DFT results

* initially adsorbate-free anatase TiO2(001) with 3.1 × 10¹⁴ O atoms/cm² replaced, 2 F for each O, reaction O(surface) + F2(g) → 2 F(surface) + 1/2 O2(g), cell area 1.28 nm²: r²SCAN+rVV10 (remark: not checked against measurements; the starting surface has a lower form) mean energy of reaction for building up this coverage from zero -5.64 eV
* bare bixbyite In2O3(111), surface In atom (bonded to 5 O, and to F of the adsorbate; 0.9 Å below the adsorbate-free surface's top heavy atom; one of 2 alike) beside reacted SiF4 (split into F3Si (on O) and F (on In)), coverage 0.56 per nm²: r²SCAN+rVV10 (remark: other products may be lower) smallest bonded In–O distance 2.11 Å, largest bond length d(In–O) 2.35 Å, In–F bond length to the adsorbate 2.21 Å
* a regular Si-Si bond with added 2 H near the interface of Si4O5N2 on Si(001), 1.0 Å into the Si from interface 1: DFT-r2SCAN (remark: one site in one model; one charge is only metastable; its rebonding leaves an atom further out short of a bond; the defect moves or rebonds away from this site; the same calculation in HSE06 missed its lab check) +1/0 trap level above the silicon valence band edge -0.82 eV
* non-crystalline In–Ga–Zn oxide with [In]:[Ga]:[Zn] = 3:2:1, Zn atom (bonded to 4 O at 1.88 to 2.22 Å), no defects, quench #4: DFT-r2SCAN (remark: such values missed their lab check; a learned potential made the glass) ⁶⁷Zn quadrupolar coupling constant C_Q -28.1 MHz, EFG asymmetry parameter η 0.66
* Rh(C2H4)2(acac) adsorbed on Rh(111) precovered with 7.6 CO per nm², 1.57 nm² cell, acac: acetylacetonate: rev-vdW-DF2 (remark: this method missed its lab check on clean surfaces) adsorbate binding energy (negative = attractive) -1.78 eV
* formation of SiClI* and an adsorbed chlorine atom from SiCl2I* on silicon-terminated C49-type TiSi2(021) (Miller indices for a < c < b): RPBE//rev-vdW-DF2 (remark: the surface itself rearranges; a bond is so stretched that an adsorbate may be little more than its pieces; further bonds break past the saddle) transition-state energy relative to the adsorbed reactant 0.07 eV
* non-crystalline In–Ga–Zn oxide with [In]:[Ga]:[Zn] = 1:1:2, H atom (of a hydroxyl; nearest O at 0.986 and 1.67 Å; its O has Zn at 2.00 Å (which has 4 O), Zn at 2.03 Å (4 O), Zn at 2.11 Å (4 O)) at interstitial H (charge -1; as a hydroxyl; nearest metals Zn at 2.4 Å, Zn at 2.5 Å, Zn at 2.5 Å, Ga at 2.5 Å and Zn at 2.9 Å): LAK on r²SCAN geometries (remark: such values missed their lab check, which had only other elements; a learned potential made the glass; it may ionize in a larger cell; metals trap two of the electrons, and in HSE06 such forms are almost never as stable as charge +1) ²H QCC (C_Q) 0.221 MHz, EFG asymmetry parameter η 0.04
* hydroxylated monoclinic ZrO2(001) slab carrying 7.5 bridging OH groups per square nanometer, band of the antisymmetric C-H stretch of CH3 bonded to Si (6 modes per cell) at the reacting site after the step O-H* + SiMe3(NMe2) → O-SiMe3* + HNMe2, simulation cell of 1.1 nm²: rev-vdW-DF2 (remark: such values missed their lab check in r2SCAN+rVV10; the product may have lower forms) intensity-weighted harmonic frequency ΣI_iω_i/ΣI_i 3006 cm-1
* rock salt magnesia, defect pair of Li replacing Mg and Sc replacing Mg, charge +1, spin 1/2, about Cs symmetry, nucleus: O with 5 Mg at 2.14 to 2.21 Å and 1 Li at 2.32 Å, with the most spin: DFT-HSE06 (remark: HSE06, which gave the structure, may spread the hole too far) oxygen-17 hyperfine interaction tensor eigenvalue closest to zero 62.7 MHz, ¹⁷O A-tensor eigenvalue of intermediate magnitude 62.8 MHz, principal component of A(¹⁷O) with the largest absolute value -237 MHz, core contribution to the ¹⁷O Fermi contact term 84.3 MHz
* amorphous Al2O3 bearing F, in a rearranged configuration, recoil ejection of AlF from the surface, collective outward-normal kick to AlF including bridging ligands, 4 Al-O, 1 Al-F and 1 F-Al surface bonds, Al 2.99 Å below the highest atom, 1.11 nm² cell, 0 K: r²SCAN molecular dynamics (remark: not checked against measurements; a learned potential made the glass; the threshold for a recoil of one of its atoms alone could be quite different) threshold kick energy for the Al to escape as AlF2 20.5 eV
* one tin atom on an unsupported 1T-phase TiS2 monolayer with one sulfur vacancy on the upper side: RPBE on r²SCAN+rVV10 geometries (remark: the same calculation in r2SCAN+rVV10 missed its lab check) energy of the lowest-energy site referenced to the adatom on the pristine sheet 0.26 eV
* wurtzite GaN in P63mc, F on N's site next to In on Ga's site, charge +2, Cs symmetry, atom: the defect's F, with 3 Ga and 1 In as neighbours: DFT-r2SCAN single-atom spring constant k_max along the stiffest direction with all other atoms clamped 6.19 eV/Å², self-force constant along the middle principal axis with the rest of the lattice frozen 3.92 eV/Å², self-force constant along the softest principal axis with the rest of the lattice frozen 3.59 eV/Å²